Calculated properties

| Formula | Space group | System | Functional | Result | measured |
|---|---|---|---|---|---|
| GeBi2Te4 | R-3m, rhombohedral | P-for-Te substitution (3-fold site), 1 in every 16 substituted | HSE | calculated largest spacing between adjacent energy levels near the Fermi level 0.886 eV; calculated HOMO-LUMO energy gap ΔEHL 0.000 eV | undoped GeBi2Te4 (R-3m): optical gap = 0.23 eV (298 K) |
| Cu2Rh | P-3m1, trigonal | - | GGA-PBEsol | V/N 12.3 Å^3/atom | - |
| Na2ThP2 | P-3m1 | (10-11) surface, 10.1 Å film | HSEsol | ionization energy 3.87 eV | - |
| CoRu3V4 | P4/mmm, tetragonal | Fe-for-Ru substitution (8-fold site), 1 in every 12 substituted | GGA-PBEsol | energy of substitution 0.04 eV | - |